Calculations on a Ga atom (bonded to 4 O; 3.11 Å from the defect) (the higher in coupling of 2 such) at interstitial H (charge -1; as H on metal; nearest metals In at 1.7 Å, Ga at 2.5 Å, Ga at 3.1 Å, Ga at 3.1 Å and In at 3.2 Å) in amorphous In-Ga-Zn oxide (In:Ga:Zn = 1:2:1) with LAK on r²SCAN geometries (remark: such values missed their lab check; a learned potential made the glass; usually not the lowest form at this charge) yield a nuclear quadrupole coupling constant C_Q of ⁷¹Ga of 18.3 MHz.